Calculated properties

| crystal | symmetry | functional | result |
|---|---|---|---|
| intermetallic LaMg5Ag2 | No. 71 | r2SCAN | width of hyperbolic range 0.00 eV; mean interband ε2 from 800 to 2500 nm 37 |
| Ni9GaAs2 (nickel gallium arsenide) | No. 123 | r2SCAN | plasma frequency 2.35 eV; rms Fermi velocity 2.38 ×10⁵ m/s; resistivity times mean free path 23.0 ×10⁻¹⁶ Ω m²; lowest plasma frequency 1.93 eV; highest plasma frequency 2.53 eV; resistivity times mean free path along best axis 20.4 ×10⁻¹⁶ Ω m² |
| BiSb2Te3 | No. 164 | r2SCAN+rVV10 | plasma frequency 0.37 eV; rms Fermi velocity 3.40 ×10⁵ m/s; lowest plasma frequency 0.22 eV; highest plasma frequency 0.42 eV |
| thallium jarosite (TlFe3(SO4)2(OH)6) | - | r2SCAN+U | hole mass (in the ab plane) 1.8 m_e; hole mass (along c) 1.2 m_e |
| Ta2Rh3Pd3 | Pmmm | r2SCAN | field gradient Vzz (Ta) 1.34 ×10²¹ V/m²; field gradient's asymmetry (Ta) 0.69; quadrupole coupling size (Ta) 103 MHz; highest NQR line (Ta) 20.9 MHz |
| Ca2Pt4AuSi3 (calcium platinum gold silicide) | No. 115 | r2SCAN | electrons per atom (filled shells, Pt 5d) 9.1; band centre from the Fermi level (filled shells, Pt 5d) -4.02 eV; electrons per atom (filled shells, Au 5d) 9.7; band centre from the Fermi level (filled shells, Au 5d) -4.82 eV; electrons per atom (filled shells, Si 3p) 3.0; band centre from the Fermi level (filled shells, Si 3p) -4.15 eV |
| intermetallic La3Ag4Zn4 | No. 71 | r2SCAN | electrons per atom (filled shells, Zn 3d) 9.9; band centre from the Fermi level (filled shells, Zn 3d) -7.45 eV |
| LaRh6GeAs3 | No. 187 | r2SCAN | electrons per atom (filled shells, La 5d) 2.2; band centre from the Fermi level (filled shells, La 5d) -3.48 eV; electrons per atom (filled shells, La 4f) 0.2; band centre from the Fermi level (filled shells, La 4f) -2.25 eV; electrons per atom (filled shells, Rh 4d) 8.3; band centre from the Fermi level (filled shells, Rh 4d) -2.90 eV |
| Ba2SrSeO6 | Fm-3m | r2SCAN | mean electron effective mass 0.55 m_e |
| CsGdS2 | R-3m | r2SCAN+rVV10 | Curie Weiss temperature -12 K |
| LaPd2BiAs (lanthanum palladium bismuth arsenide) | No. 129 | r2SCAN | states at the Fermi level per eV per atom of its element (As 4p) 0.22 |
| Sc4Pd2CuZn | R-3m | r2SCAN | resistivity times mean free path along worst axis 12.3 ×10⁻¹⁶ Ω m² |
| C14H13N3O2S | P-1 | r2SCAN+rVV10 | nearest neighbours (C–H) 1.08 Å; nearest neighbours (C–O) 1.22 Å; nearest neighbours (C–N) 1.30 Å; nearest neighbours (N–N) 1.35 Å; nearest neighbours (C–C) 1.38 Å; nearest neighbours (C–S) 1.72 Å |
| SnNbF6 (tin niobium fluoride) | No. 12 | r2SCAN | electrons per atom (filled shells, Sn 5s) 1.9; band centre from the valence band top (filled shells, Sn 5s) -5.54 eV; electrons per atom (filled shells, Sn 5p) 0.6; band centre from the valence band top (filled shells, Sn 5p) -7.62 eV; electrons per atom (filled shells, Nb 4d) 2.5; band centre from the valence band top (filled shells, Nb 4d) -5.62 eV |
| AcPSe | No. 107 | r2SCAN+rVV10 | field gradient Vzz (P) -12.7 ×10²¹ V/m²; field gradient's asymmetry (P) 0.59 |
| Sr2BiNiO6 | P21/c | r2SCAN+U | electrons per atom (filled shells, O 2p) 5.1; band centre from the Fermi level (filled shells, O 2p) -2.27 eV |